DFT results

compound	symmetry	lab value	theory	result
TiSiO4	Cmmm	-	rigid-ion Morse (force field)	shear modulus (Hill average) 128.7 GPa; Young's modulus (Hill average) 332.8 GPa; Poisson's ratio (Hill average) 0.293; longitudinal speed of sound in a polycrystal 10.31 km/s; transverse speed of sound in a polycrystal 5.580 km/s; elastic Debye temperature 879.4 K
Ba2Cu2HfS5	C2/m	-	PBEsol	shear modulus (Hill average) 34.65 GPa; Young's modulus (Hill average) 87.74 GPa; Poisson's ratio (Hill average) 0.266; longitudinal speed of sound in a polycrystal 4.333 km/s; transverse speed of sound in a polycrystal 2.446 km/s; elastic Debye temperature 292.5 K
Sc4FePt	P4/mmm	-	PET-OMat-S (machine-learned potential)	shear modulus (Hill average) 31.72 GPa; Young's modulus (Hill average) 81.99 GPa; elastic constant C11 135.4 GPa; elastic constant C12 38.34 GPa; elastic constant C13 51.20 GPa; elastic constant C33 68.24 GPa
Rb2TeCl4I2	I4/m	-	PET-OMat-S (machine-learned potential)	shear modulus (Hill average) 3.24 GPa; Young's modulus (Hill average) 8.12 GPa; elastic constant C11 9.45 GPa; elastic constant C12 1.97 GPa; elastic constant C13 4.07 GPa; elastic constant C33 11.46 GPa
Hg2SiTe4	P1	-	PET-MAD-S 1.6 (machine-learned potential)	shear modulus (Hill average) 9.71 GPa; Young's modulus (Hill average) 24.84 GPa; highest zone-centre vibration of the computed cell 363.3 cm⁻¹; energy relative to the I-4 order 47.44 meV/atom; Poisson's ratio (Hill average) 0.279; longitudinal speed of sound in a polycrystal 2.224 km/s
Mg2HgSe2Te	Cm	-	PBEsol	shear modulus (Hill average) 13.57 GPa; Young's modulus (Hill average) 36.94 GPa; Poisson's ratio (Hill average) 0.362; longitudinal speed of sound in a polycrystal 3.512 km/s; transverse speed of sound in a polycrystal 1.635 km/s
Hf2MoIn	P4/mmm	-	MACE-MPA-0 (machine-learned potential)	shear modulus (Hill average) 60.97 GPa; Young's modulus (Hill average) 160.2 GPa; elastic constant C11 240.1 GPa; elastic constant C12 91.00 GPa; elastic constant C13 115.7 GPa; elastic constant C33 173.1 GPa
RbMnCl3	Pm-3m	RbMnCl3 (phase not stated): ordered moment = 3.9 μB (for Mn, 4.2 K, from (100)+(003)+(101) magnetic lines, neutron diffraction)	PBEsol	shear modulus (Hill average) 19.49 GPa; Young's modulus (Hill average) 49.86 GPa; largest spin moment on one atom 4.284 μB; Poisson's ratio (Hill average) 0.279; longitudinal speed of sound in a polycrystal 4.341 km/s; transverse speed of sound in a polycrystal 2.404 km/s
Pt2PdNiSi4	Pm	-	MACE-MPA-0 (machine-learned potential)	shear modulus (Hill average) 70.97 GPa; Young's modulus (Hill average) 187.1 GPa; Poisson's ratio (Hill average) 0.318; longitudinal speed of sound in a polycrystal 5.250 km/s; transverse speed of sound in a polycrystal 2.712 km/s; elastic Debye temperature 371.9 K
PtCuGaMg	F-43m	-	MACE-MPA-0 (machine-learned potential)	shear modulus (Hill average) 16.65 GPa; Young's modulus (Hill average) 47.57 GPa; elastic constant C11 111.9 GPa; elastic constant C12 111.1 GPa; elastic constant C44 53.60 GPa; Poisson's ratio (Hill average) 0.429
Pd6CuAu	P2/m	-	PET-OMat-S (machine-learned potential)	shear modulus (Hill average) 42.28 GPa; Young's modulus (Hill average) 116.2 GPa; Poisson's ratio (Hill average) 0.374; longitudinal speed of sound in a polycrystal 4.151 km/s; transverse speed of sound in a polycrystal 1.860 km/s; elastic Debye temperature 251.8 K
Au4Pb	I4/m	-	PET-OMAD-S (machine-learned potential)	shear modulus (Hill average) 18.58 GPa; Young's modulus (Hill average) 52.73 GPa; elastic constant C11 127.4 GPa; elastic constant C12 88.20 GPa; elastic constant C13 108.5 GPa; elastic constant C33 124.2 GPa
Cu2PbSe2Te	Imm2	-	PET-OMat-S (machine-learned potential)	shear modulus (Hill average) 11.58 GPa; Young's modulus (Hill average) 32.17 GPa; Poisson's ratio (Hill average) 0.389; longitudinal speed of sound in a polycrystal 3.141 km/s; transverse speed of sound in a polycrystal 1.338 km/s; elastic Debye temperature 151.0 K
Mo3Cr3Ge2	R32	-	PET-OMat-S (machine-learned potential)	shear modulus (Hill average) 105.0 GPa; Young's modulus (Hill average) 274.3 GPa; elastic constant C11 369.5 GPa; elastic constant C12 168.8 GPa; elastic constant C13 169.3 GPa; elastic constant C33 378.4 GPa
Ca2HfBiO6	P21/c	-	SevenNet-l3i5 (machine-learned potential)	shear modulus (Hill average) 66.81 GPa; Young's modulus (Hill average) 171.9 GPa; highest zone-centre vibration of the computed cell 689.0 cm⁻¹; Poisson's ratio (Hill average) 0.287; longitudinal speed of sound in a polycrystal 5.755 km/s; transverse speed of sound in a polycrystal 3.147 km/s
Ti4GaSn	P-6m2	-	PET-MAD-S 1.6 (machine-learned potential)	shear modulus (Hill average) 59.10 GPa; Young's modulus (Hill average) 151.5 GPa; elastic constant C11 210.6 GPa; elastic constant C12 107.5 GPa; elastic constant C13 45.35 GPa; elastic constant C33 226.4 GPa
Rb2K2AgAuAs2	Pm	-	PET-MAD-S 1.6 (machine-learned potential)	shear modulus (Hill average) 8.92 GPa; Young's modulus (Hill average) 23.50 GPa; Poisson's ratio (Hill average) 0.316; longitudinal speed of sound in a polycrystal 2.666 km/s; transverse speed of sound in a polycrystal 1.382 km/s; elastic Debye temperature 146.2 K
PbCdSn4S6	P2/m	-	MACE-MPA-0 (machine-learned potential)	shear modulus (Hill average) 18.56 GPa; Young's modulus (Hill average) 50.00 GPa; Poisson's ratio (Hill average) 0.347; longitudinal speed of sound in a polycrystal 3.783 km/s; transverse speed of sound in a polycrystal 1.832 km/s; elastic Debye temperature 210.5 K
SrPt2B2	Fddd	-	PET-OMat-S (machine-learned potential)	shear modulus (Hill average) 29.17 GPa; Young's modulus (Hill average) 81.78 GPa; Poisson's ratio (Hill average) 0.402; longitudinal speed of sound in a polycrystal 4.186 km/s; transverse speed of sound in a polycrystal 1.696 km/s; elastic Debye temperature 225.3 K
ZrNb3Si2	Fmm2	-	MACE-MPA-0 (machine-learned potential)	shear modulus (Hill average) 101.8 GPa; Young's modulus (Hill average) 260.0 GPa; Poisson's ratio (Hill average) 0.278; longitudinal speed of sound in a polycrystal 6.915 km/s; transverse speed of sound in a polycrystal 3.837 km/s; elastic Debye temperature 494.2 K
SrVF6	Fm-3m	-	PET-OMat-S (machine-learned potential)	shear modulus (Hill average) 18.20 GPa; Young's modulus (Hill average) 48.58 GPa; elastic constant C11 124.9 GPa; elastic constant C12 11.00 GPa; elastic constant C44 6.33 GPa; Poisson's ratio (Hill average) 0.335
Ta2Re4Mo	C2/m	-	MACE-MPA-0 (machine-learned potential)	shear modulus (Hill average) 115.4 GPa; Young's modulus (Hill average) 309.8 GPa; Poisson's ratio (Hill average) 0.342; longitudinal speed of sound in a polycrystal 5.173 km/s; transverse speed of sound in a polycrystal 2.536 km/s; elastic Debye temperature 337.2 K
TiPt4Cu	F-43m	-	MACE-MPA-0 (machine-learned potential)	shear modulus (Hill average) 73.22 GPa; Young's modulus (Hill average) 196.2 GPa; elastic constant C11 268.1 GPa; elastic constant C12 172.0 GPa; elastic constant C44 97.15 GPa; Poisson's ratio (Hill average) 0.340
Sc2InS	R-3m	-	MACE-MPA-0 (machine-learned potential)	shear modulus (Hill average) 42.50 GPa; Young's modulus (Hill average) 107.5 GPa; elastic constant C11 127.0 GPa; elastic constant C12 42.13 GPa; elastic constant C13 52.75 GPa; elastic constant C33 137.8 GPa